DFT results

Calculations on the reaction Ni(iPr-amd)2* + H* → Ni(iPr-amd)* + HiPr-amd* on Si-terminated NiSi2(111) (HiPr-amd: N,N'-diisopropylacetamidine, iPr-amd: N,N'-diisopropylacetamidinate) with harmonic transition-state theory on rev-vdW-DF2 (remark: this method missed its lab check on barriers; the path may rise further; only an estimate, as no saddle converged) yield a 200 °C forward rate constant per site at unit coverages, log10(k/s⁻¹) of -5.8, a 300 °C forward rate constant per site at unit coverages, log10(k/s⁻¹) of -2.6, a 400 °C forward rate constant per site at unit coverages, log10(k/s⁻¹) of -0.3 and a log10(k$_{rev}$/s⁻¹) at 300 °C, per site at unit coverages of -17.2.
Calculations on the v$_{\mathrm{Ge}}$–O$_{\mathrm{i}}$ center in diamond-cubic Ge [Fd$\bar{3}$m, no. 227] (spin magnetic moments of 0 and 1 μB in charge states 0 and -1, respectively) with HISS (remark: from an extrapolated curve; such barriers missed their lab check, and real ones can be far lower) yield a classical hole capture barrier at charge -1 from the configuration coordinate diagram of 0.27 eV.